Calculated properties

orthorhombic Ba2ZnAs2(110) with a tetragonal Ba4Sb2O(101) overlayer by r2SCAN+rVV10 with HSE06 band edges → valence band offset E_v(film) − E_v(substrate) 0.294 eV, conduction band offset E_c(film) − E_c(substrate) 0.134 eV
Pnma MoO3(100) on P21/m V2O5(001) by r2SCAN+rVV10 with HSE06 band edges → valence band offset E_v(film) − E_v(substrate) 0.299 eV, conduction band offset E_c(film) − E_c(substrate) 0.669 eV
trigonal SiO2(10-10) with a SnSe(100) [Pnma] overlayer by r2SCAN+rVV10 with HSE06 band edges → valence band offset E_v(film) − E_v(substrate) 4.12 eV, conduction band offset E_c(film) − E_c(substrate) -2.77 eV
cubic SiGe(110) with a cubic MgAl2O4(100) overlayer, coincidence cell 2 by r2SCAN+rVV10 with HSE06 band edges → valence band offset E_v(film) − E_v(substrate) -4.73 eV, conduction band offset E_c(film) − E_c(substrate) 1.54 eV
orthorhombic ScAlN2(010) [wurtzite (10-10)] with a ferroelectric orthorhombic HfO2(100) overlayer by r2SCAN+rVV10 with HSE06 band edges → valence band offset E_v(film) − E_v(substrate) -2.39 eV, conduction band offset E_c(film) − E_c(substrate) -0.557 eV
α-CaF2(110) with a hexagonal ZnO(11-20) overlayer, coincidence cell 3 by r2SCAN+rVV10 with HSE06 band edges → valence band offset E_v(film) − E_v(substrate) 2.73 eV, conduction band offset E_c(film) − E_c(substrate) -4.24 eV
cubic GaAs(111)B with a trigonal MgI2(0001) overlayer by r2SCAN+rVV10 with HSE06 band edges → valence band offset E_v(film) − E_v(substrate) -2.58 eV, conduction band offset E_c(film) − E_c(substrate) 0.256 eV
cubic HfO2(111) with a hexagonal ZnO(10-10) overlayer by r2SCAN+rVV10 with HSE06 band edges → valence band offset E_v(film) − E_v(substrate) 0.335 eV, conduction band offset E_c(film) − E_c(substrate) -2.58 eV; vs observed: the interface of ZnO with HfO2: conduction band offset = 2.29 eV (HfO2's edge is the higher)